DFT results

Compound  Space group  Functional  Result
La3NiPt  C2/m  r2SCAN  dNN(Ni–Ni) 2.63 Å; nearest-neighbour La–Ni distance 2.74 Å; nearest-neighbour La–Pt distance 2.91 Å
Hf2PPd8  No. 71  r2SCAN  nearest-neighbour Pd–P distance 2.26 Å; dNN(Pd–Pd) 2.74 Å; nearest-neighbour Hf–Pd distance 2.79 Å
CsNa2O4Ta  No. 121  r2SCAN  nearest-neighbour Ta–O distance 1.86 Å; nearest-neighbour Na–O distance 2.39 Å; nearest-neighbour Cs–O distance 2.95 Å
AlHfIrZn  No. 216  r2SCAN  nearest-neighbour Hf–Ir distance 2.73 Å; nearest-neighbour Hf–Zn distance 2.73 Å; nearest-neighbour Ir–Al distance 2.73 Å
LaZr3  No. 123  r2SCAN  dNN(Zr–Zr) 3.18 Å; dNN(La–La) 3.24 Å
At2Zr  No. 11  r2SCAN+rVV10  nearest-neighbour Zr–At distance 3.00 Å
Ge2IrSc2  No. 12  r2SCAN  nearest-neighbour Ir–Ge distance 2.45 Å; nearest-neighbour Sc–Ir distance 2.82 Å
AsZn  No. 44  r2SCAN  nearest-neighbour Zn–As distance 2.44 Å
Br6Cu2K2Na  No. 12  r2SCAN+rVV10  nearest-neighbour Cu–Br distance 2.31 Å; nearest-neighbour Na–Br distance 2.89 Å; nearest-neighbour K–Br distance 3.25 Å
Br12Mo2W  No. 162  r2SCAN+U+rVV10  nearest-neighbour W–Br distance 2.46 Å; nearest-neighbour Mo–Br distance 2.62 Å
Au2GaSc3  No. 123  r2SCAN  nearest-neighbour Sc–Au distance 2.89 Å; nearest-neighbour Sc–Ga distance 2.91 Å
CH6Br3HgP  No. 1  r2SCAN+rVV10  nearest-neighbour C–H distance 1.09 Å; nearest-neighbour P–H distance 1.39 Å; nearest-neighbour Hg–Br distance 2.54 Å
KFeSeS  C2  r2SCAN+rVV10  nearest-neighbour Fe–S distance 2.22 Å; nearest-neighbour Fe–Se distance 2.35 Å; nearest-neighbour K–Se distance 3.31 Å; nearest-neighbour K–S distance 3.36 Å
Sn2PoS6  P-31m  r2SCAN+rVV10  nearest-neighbour Sn–S distance 2.58 Å; nearest-neighbour Po–S distance 2.73 Å
Gd3ZrO  Pm-3m  r2SCAN  nearest-neighbour Gd–O distance 2.45 Å; nearest-neighbour Gd–Zr distance 3.47 Å
Zr4CoGe  P4/mcc  r2SCAN  nearest-neighbour Zr–Co distance 2.72 Å; dNN(Ge–Ge) 2.73 Å
Ir4Sc11Sn9  No. 65  r2SCAN  nearest-neighbour Sc–Ir distance 2.65 Å; nearest-neighbour Ir–Sn distance 2.84 Å; nearest-neighbour Sc–Sn distance 3.00 Å
Ga4IrSc  No. 63  r2SCAN  nearest-neighbour Ir–Ga distance 2.46 Å; dNN(Ga–Ga) 2.66 Å; nearest-neighbour Sc–Ga distance 2.80 Å
I6InK2Pr  No. 146  r2SCAN+rVV10  nearest-neighbour Pr–I distance 3.13 Å; nearest-neighbour In–I distance 3.35 Å; nearest-neighbour K–I distance 3.45 Å
Br2Mn2Se  No. 166  r2SCAN+rVV10  nearest-neighbour Mn–Br distance 2.68 Å; nearest-neighbour Mn–Se distance 2.71 Å
HfP4Sr2Th  No. 10  r2SCAN+rVV10  nearest-neighbour Hf–P distance 2.70 Å; nearest-neighbour Th–P distance 2.87 Å; nearest-neighbour Sr–P distance 3.00 Å
CeSe4Th2Y  No. 10  r2SCAN+rVV10  nearest-neighbour Y–Se distance 2.87 Å; nearest-neighbour Ce–Se distance 2.94 Å; nearest-neighbour Th–Se distance 2.96 Å
CoYZn2  No. 63  r2SCAN  nearest-neighbour Co–Zn distance 2.49 Å; nearest-neighbour Y–Co distance 2.71 Å
Ag3F7Te  No. 36  r2SCAN  nearest-neighbour Te–F distance 1.91 Å; nearest-neighbour Ag–F distance 2.23 Å